Simulation summary

compound & space group & case & functional & remark & result \\
\hline
3C-silicon carbide & F$\bar{4}$3m & Bi incorporated on the C sublattice (Bi$_{\mathrm{C}}$), charge state +1, free-carrier scattering neglected, defect concentration 1 × 10²⁰ cm⁻³ & PBEsol (partly with r2SCAN force constants) + T-matrix and Boltzmann transport & the same calculation in r2SCAN missed its lab check on dopants that give free carriers; the defect's scattering is probably a little low & mean phonon-defect scattering rate from the force-constant change alone (2 THz) 0.12 ns⁻¹; mean phonon-defect scattering rate from the force-constant change alone (3 THz) 0.70 ns⁻¹; mean phonon-defect scattering rate from the force-constant change alone (4 THz) 3.0 ns⁻¹; mean phonon-defect scattering rate from the force-constant change alone (6 THz) 51 ns⁻¹; mean phonon-defect scattering rate from the force-constant change alone (8 THz) 180 ns⁻¹; mean phonon-defect scattering rate from the force-constant change alone (12 THz) 93 ns⁻¹ \\
β-gallia & C2/m & Er incorporated on the Ga sublattice (Er$_{\mathrm{Ga}}$), 1 × 10²⁰ charge-neutral defects per cm³ on octahedral gallium sites & PBEsol (partly with r2SCAN force constants) + T-matrix and Boltzmann transport & the same calculation in r2SCAN missed its lab check; the longest shear waves are probably too slow & mean phonon-defect scattering rate from the force-constant change alone (1 THz) 0.32 ns⁻¹ \\
diamond-cubic germanium & Fd$\bar{3}$m & substitutional Cu dopant (Cu$_{\mathrm{Ge}}$), charge state -3, free-carrier scattering neglected, defect concentration 1 × 10²⁰ cm⁻³ & r2SCAN + T-matrix and Boltzmann transport & this method missed its lab check on dopants that give free carriers; sensitive to a small gap between the defect's levels & mean phonon-defect scattering rate from the force-constant change alone (0.5 THz) 0.059 ns⁻¹; mean phonon-defect scattering rate from the force-constant change alone (1 THz) 1.1 ns⁻¹; mean phonon-defect scattering rate from the force-constant change alone (1.5 THz) 8.7 ns⁻¹; mean phonon-defect scattering rate from the force-constant change alone (2 THz) 73 ns⁻¹; mean phonon-defect scattering rate from the force-constant change alone (3 THz) 50 ns⁻¹; mean phonon-defect scattering rate from the force-constant change alone (4 THz) 10 ns⁻¹ \\
wurtzite beryllia & - & B incorporated on the Be sublattice (B$_{\mathrm{Be}}$), charge state +1, free-carrier scattering neglected, defect concentration 1 × 10²⁰ cm⁻³ & PBEsol (partly with r2SCAN force constants) + T-matrix and Boltzmann transport & the same calculation in r2SCAN missed its lab check on dopants that give free carriers; the defect's scattering is probably a little low & mean phonon-defect scattering rate from the force-constant change alone (3 THz) 0.040 ns⁻¹; mean phonon-defect scattering rate from the force-constant change alone (4 THz) 0.17 ns⁻¹; mean phonon-defect scattering rate from the force-constant change alone (6 THz) 1.3 ns⁻¹; mean phonon-defect scattering rate from the force-constant change alone (8 THz) 6.0 ns⁻¹; mean phonon-defect scattering rate from the force-constant change alone (12 THz) 45 ns⁻¹; mean phonon-defect scattering rate from the force-constant change alone (16 THz) 89 ns⁻¹ \\
cubic indium(III) phosphide & F$\bar{4}$3m & H in an interstitial position (H$_{\mathrm{i}}$), charge state +1, free-carrier scattering neglected, defect concentration 1 × 10²⁰ cm⁻³ & r2SCAN + T-matrix and Boltzmann transport & this method missed its lab check on dopants that give free carriers; the defect's scattering is probably a little low; rough, as an atom is too loosely held to be harmonic & mean phonon-defect scattering rate from the force-constant change alone (0.5 THz) 0.23 ns⁻¹; mean phonon-defect scattering rate from the force-constant change alone (1 THz) 13 ns⁻¹; mean phonon-defect scattering rate from the force-constant change alone (1.5 THz) 80 ns⁻¹; mean phonon-defect scattering rate from the force-constant change alone (2 THz) 44 ns⁻¹; mean phonon-defect scattering rate from the force-constant change alone (3 THz) 36 ns⁻¹ \\
alpha-Al2O3 & R-3c & interstitial H, charge +1, no free-carrier scattering, 1e20 defects/cm³ & PBEsol (partly with r2SCAN force constants) + T-matrix and Boltzmann transport & the same calculation in r2SCAN missed its lab check on dopants that give free carriers; the defect's scattering is probably a little low & mean phonon-defect scattering rate from the force-constant change alone (2 THz) 0.16 ns⁻¹; mean phonon-defect scattering rate from the force-constant change alone (3 THz) 0.93 ns⁻¹; mean phonon-defect scattering rate from the force-constant change alone (4 THz) 3.6 ns⁻¹; mean phonon-defect scattering rate from the force-constant change alone (6 THz) 37 ns⁻¹; mean phonon-defect scattering rate from the force-constant change alone (8 THz) 62 ns⁻¹; mean phonon-defect scattering rate from the force-constant change alone (12 THz) 92 ns⁻¹ \\
zinc blende indium(III) arsenide & F$\bar{4}$3m & Sn incorporated on the As sublattice (Sn$_{\mathrm{As}}$), charge state -1, free-carrier scattering neglected, defect concentration 1 × 10²⁰ cm⁻³ & PBEsol (partly with r2SCAN force constants) + T-matrix and Boltzmann transport & the same calculation in r2SCAN missed its lab check on dopants that give free carriers; the defect's scattering is probably a little low; the host's gap nearly or wholly closes in this functional & mean phonon-defect scattering rate from the force-constant change alone (0.5 THz) 0.061 ns⁻¹; mean phonon-defect scattering rate from the force-constant change alone (1 THz) 3.4 ns⁻¹; mean phonon-defect scattering rate from the force-constant change alone (1.5 THz) 51 ns⁻¹; mean phonon-defect scattering rate from the force-constant change alone (2 THz) 39 ns⁻¹ \\
BN & F-43m & interstitial Zn, charge +2, no free-carrier scattering, 1e20 defects/cm³ & PBEsol (partly with r2SCAN force constants) + T-matrix and Boltzmann transport & the same calculation in r2SCAN missed its lab check on dopants that give free carriers; the defect's scattering is probably a little low; from a small supercell, whose images affect the defect strongly & mean phonon-defect scattering rate from the force-constant change alone (3 THz) 0.25 ns⁻¹; mean phonon-defect scattering rate from the force-constant change alone (4 THz) 0.81 ns⁻¹; mean phonon-defect scattering rate from the force-constant change alone (6 THz) 4.4 ns⁻¹; mean phonon-defect scattering rate from the force-constant change alone (8 THz) 17 ns⁻¹; mean phonon-defect scattering rate from the force-constant change alone (12 THz) 140 ns⁻¹; mean phonon-defect scattering rate from the force-constant change alone (16 THz) 190 ns⁻¹ \\